{"compound": "SiH4 on tetragonal MoSi2(112) with Si termination", "method": "detailed balance with unit sticking on rev-vdW-DF2", "remark": "this method missed its lab check on binding energies", "log10 of the desorption rate constant in s⁻¹ at 200 °C": 11.5, "log10 of the desorption rate constant in s⁻¹ at 300 °C": 11.7, "log10 of the desorption rate constant in s⁻¹ at 400 °C": 11.8}
{"compound": "N2 adsorbed at the Ni-terminated (100) face of δ-Ni2Si, with axes b < a < c", "method": "detailed balance with unit sticking on optB88-vdW//rev-vdW-DF2", "remark": "the same calculation in rev-vdW-DF2 missed its lab check on binding energies", "log10 of the desorption rate constant in s⁻¹ at 200 °C": 6.3, "log10 of the desorption rate constant in s⁻¹ at 300 °C": 7.8, "log10 of the desorption rate constant in s⁻¹ at 400 °C": 8.8}
{"compound": "PH3 adsorbed on Co/Si-terminated CoSi2(110)", "method": "detailed balance with unit sticking on RPBE//rev-vdW-DF2", "remark": "the same calculation in rev-vdW-DF2 missed its lab check on binding energies", "log10 of the desorption rate constant in s⁻¹ at 200 °C": 7.1, "log10 of the desorption rate constant in s⁻¹ at 300 °C": 8.5, "log10 of the desorption rate constant in s⁻¹ at 400 °C": 9.5}
{"compound": "Ir(EtCp)(CO)2 adsorbed on Ir(111)", "method": "detailed balance with unit sticking on rev-vdW-DF2", "remark": "this method missed its lab check on binding energies", "log10 of the desorption rate constant in s⁻¹ at 200 °C": -19.4, "log10 of the desorption rate constant in s⁻¹ at 300 °C": -12.6, "log10 of the desorption rate constant in s⁻¹ at 400 °C": -7.9}
{"compound": "PhEt adsorbed on Mo(111)", "system": "PhEt: ethylbenzene", "method": "detailed balance with unit sticking on r²SCAN+rVV10//rev-vdW-DF2", "remark": "the same calculation in rev-vdW-DF2 missed its lab check on binding energies", "log10 of the desorption rate constant in s⁻¹ at 200 °C": -7.9, "log10 of the desorption rate constant in s⁻¹ at 300 °C": -3.3, "log10 of the desorption rate constant in s⁻¹ at 400 °C": -0.1}
{"compound": "cod adsorbed on Ru(0001)", "system": "cod: 1,5-cyclooctadiene", "method": "detailed balance with unit sticking on r²SCAN+rVV10//rev-vdW-DF2", "remark": "the same calculation in rev-vdW-DF2 missed its lab check on binding energies", "log10 of the desorption rate constant in s⁻¹ at 200 °C": -12.5, "log10 of the desorption rate constant in s⁻¹ at 300 °C": -7.0, "log10 of the desorption rate constant in s⁻¹ at 400 °C": -3.1}
{"compound": "C2H2 adsorbed on Al-terminated Al3Ta(110)", "method": "detailed balance with unit sticking on r²SCAN+rVV10//rev-vdW-DF2", "remark": "the same calculation in rev-vdW-DF2 missed its lab check on binding energies", "log10 of the desorption rate constant in s⁻¹ at 200 °C": -2.4, "log10 of the desorption rate constant in s⁻¹ at 300 °C": 1.0, "log10 of the desorption rate constant in s⁻¹ at 400 °C": 3.3}
{"compound": "AlHF2 adsorbed on Al/Co-terminated CoAl(110)", "method": "detailed balance with unit sticking on optB88-vdW//rev-vdW-DF2", "remark": "the same calculation in rev-vdW-DF2 missed its lab check on binding energies", "log10 of the desorption rate constant in s⁻¹ at 200 °C": -10.1, "log10 of the desorption rate constant in s⁻¹ at 300 °C": -5.4, "log10 of the desorption rate constant in s⁻¹ at 400 °C": -2.2}